## sapphire (Al₂O₃), V_Al-C_Al associate, charge +3, spin 5/2, about C1 symmetry, nucleus: O with 3 Al at 1.89 to 2.00 Å, with the most spin, mean of 3 alike
PBEsol on HSE06 geometries results
isotropic ¹⁷O hyperfine coupling a: -5.73 MHz
axial ¹⁷O hyperfine coupling b (A∥ = a + 2b): -17.6 MHz
quadrupole coupling eQVzz/h of ¹⁷O: -7.81 MHz
net spin on the atom (in its Voronoi cell): 0.619 electrons

## polar orthorhombic (Pca21) ZrO2 with Ga on 3.12% of the cation sites, Sc on 3.12% of the cation sites and compensating vacancies on 1.56% of the O sites, stress-free, one quasi-random Zr30GaScO63 cell
DFT-LDA results
remark: not checked against measurements
mean optical permittivity: 5.44